Calculated properties

formula  symmetry  system  functional  remark  result
aqueous reaction TiF₃-OSi(OH)₃ + F⁻ (Ti–O cleavage, Ti silicate cluster model)  -  1 M etchant, 3 more waters treated explicitly, bond from the metal to the incoming group forms first  ωB97M-V/SMD//B3LYP-D4  this method missed its lab check; the metal has fewer neighbors than in many solids, so may react far more easily than its film; the metal may hold too few waters; ωB97M-V's barriers on metals are below measured ones; forms with a further bridge, which can be much lower, were left out  contribution of the gas-phase electronic energy to Δ‡G at T = 25 °C 84.1 kJ/mol; implicit-solvent correction to the activation free energy at 25 °C -33.6 kJ/mol; vibrational zero-point term in the activation Gibbs energy at T = 25 °C -11.7 kJ/mol; ΔH‡_thermal (25 °C, excl. ZPE) -0.4 kJ/mol; activation entropy term −TΔS‡ at 25 °C -0.1 kJ/mol
Ta(N) Σ3 (111)/[1-10] symmetric tilt grain boundary, bcc Ta host with N at the boundary  -  preferred segregation site, areal solute density 1/0.76 nm⁻²  r²SCAN  -  distance from the N solute to the nearest Ta atom 2.10 Å; Voronoi cell volume of the N solute 10.3 Å³
intermediate of the gas-phase reaction Ru(C2H5)Cp(CO)2 + SiH3OH → Ru(OSiH3)Cp(CO)2 + C2H6  -  singlet, in which the incoming O or N is bound to a CO's carbon; second reactant: a molecular model of a lone silanol, in its smallest model; surface modeled: silica  PW6B95-D3(BJ)//ωB97X-D3(BJ)  not checked against measurements  enthalpy minus the summed enthalpies of the isolated reactants, all at 298 K 57.6 kJ/mol
a Ga vacancy near the interface of pseudomorphic Al0.5Ga0.5N on GaN(0001)  -  6.2 Å into the GaN from interface 1, the Ga face, (0001), of GaN against Al0.5Ga0.5N, at a site bonded to 4 N  TASK  one site in one model; the same calculation in HSE06 missed its lab check  E(0/-1) − EV, with EV of GaN 0.88 eV; E(-1/-2) − EV, with EV of GaN 1.32 eV; E(-2/-3) − EV, with EV of GaN 1.75 eV
interstitial Ni in a-SiOₓ with stoichiometry parameter x = 1.75  -  q = +3, midgap Fermi level, mean over the most stable site in each supercell  r2SCAN+rVV10 on r2SCAN geometries  not checked against measurements; the glass is a bond-switching model; charge or spin leaves the guest in some cells; an electronic state is unsure  dissolution energy relative to bulk Ni 8.70 eV; solution energy relative to a free nickel atom 3.85 eV
Nb at the Rh(111)/TiN(111) coincidence interface with Ti-terminated TiN  -  substitutional at the most loosely packed Rh site, 1.00 nm² per solute, 16:13 supercell matching, rotation 13.9°, in-plane strain in TiN of -0.4% and -0.4%  r²SCAN  not checked against measurements; an idealized interface, with no sites tried inside the TiN  segregation energy relative to a substitutional site in bulk Rh (negative = favorable segregation) 1.55 eV
the reaction CH3C(O)O* → CH2C(O)O* + H* on Ir(100)  -  -  optB88-vdW//rev-vdW-DF2  not checked against measurements  ΔE_rxn (species adsorbed separately) 0.02 eV
wurtzite aluminum nitride  #186  C atom occupying a N lattice site paired with a Ge atom occupying an Al lattice site, charge -1, spin 1/2, about Cs symmetry, nucleus: Al with 4 N at 1.88 to 1.90 Å, 5.23 Å from the atom with the most spin, mean of 2 alike  PBEsol on HSE06 geometries  this charge is never the stable one; the isotropic part lacks core polarization  isotropic component of the aluminum-27 hyperfine interaction 14.1 MHz; axial part b of the aluminum-27 hyperfine interaction (A∥ = A_iso + 2b) 0.29 MHz
β-silicon nitride  -  B atom occupying a Si lattice site paired with a Ge atom occupying a Si lattice site, charge 0, spin 1/2, about Cs symmetry, nucleus: N with 3 Si at 1.74 to 1.75 Å, 2.81 Å from the atom with the most spin, mean of 2 alike  r2SCAN on HSE06 geometries  in a test radical the isotropic part was over 25% off the all-electron value  isotropic hyperfine parameter A_iso of ¹⁴N 7.30 MHz; axial part b of the ¹⁴N hyperfine interaction (A∥ = a_iso + 2b) 5.07 MHz
reaction Cu(dmap)* → Cu* + dmap* on Al/Cu-terminated η2-CuAl(001) (axes b < c < a)  -  dmap: 1-dimethylamino-2-propoxide  r2SCAN+rVV10//rev-vdW-DF2  the same calculation in rev-vdW-DF2 missed its lab check; the surface itself rearranges; DFT didn't follow the whole path  ETS − EIS, with the adsorbed reactant as initial state 0.78 eV
protonolysis reaction SnCl₂(g) + HI(g) → SnClI(g) + HCl(g)  -  -  ωB97M-V//ωB97X-D3(BJ)  -  κ_Eck at 100 °C for the highest-lying TS 1; κ_Eck at 200 °C for the highest-lying TS 1; κ_Eck at 300 °C for the highest-lying TS 1; κ_Eck at 400 °C for the highest-lying TS 1
InAl3As4  P-43m  interstitial Mo, an ordered alloy  G0W0 from r2SCAN + r2SCAN relaxation energies  a lower state may be missing; less sure for a partly filled d or f shell; not converged with the cell's size; not checked against measurements  (+/0) CTL above the VBM 1.11 eV
atomic I adsorbed on Si-terminated CoSi2(111) precovered with 2.7 Me-amd per nm²  -  1.49 nm² cell, Me-amd: N,N'-dimethylacetamidinate  rev-vdW-DF2  the layer rearranges into a lower form than its reference; the layer has a lower arrangement that the search missed  shortest I-Si distance (adsorbate I, surface Si) 2.73 Å
rutile tin dioxide  -  Os atom occupying a Sn lattice site, most stable configuration of each charge state  HSE06  not checked against measurements  defect relaxation volume in charge state +2 at EF = E_VBM -5.1 Å³; relaxation volume for q = +2, EF at the CBM 12.5 Å³; change in formation energy per unit tensile biaxial strain in the (001) plane for charge state +2 with the Fermi level at the valence band maximum 144 meV/%; strain derivative of the defect formation energy under uniaxial tension along [100], charge state +2, Fermi level at the VBM 30 meV/%
adsorbate-free Ge(100) with buckled Ge-Ge dimers in a p(2×2) arrangement  -  N atom (bonded to 2 C and Ti, and to Ge of the surface; one of 2 alike) of intact adsorbed Ti(NMe2)4, adsorbed at a surface density of 0.78 × 10¹⁴ per cm²  r2SCAN ΔSCF on r2SCAN+rVV10 geometries  its lab check passed, but had no case like this  N 1s BE (vs. E_vac of the adsorbate-free surface, one-point calibration to experiment) 403.64 eV
slab model of the orthorhombic Pca21 Hf₀.₅Zr₀.₅O₂ (011) surface (free-standing, 8 cation layers)  -  P ∥ c, alternating Hf/Zr planes, 3 H₂O(ads) per face and 1 H⁺ moved (P+ face → P− face) per 37 Å²  r2SCAN+rVV10  not checked against measurements; the bare film is only metastable; some molecules are loosely bound and turn easily; sensitive to the arrangement of H  ionization potential change ΔI compared with the bare slab (bulk valence band top to vacuum level, both faces averaged) 0.12 eV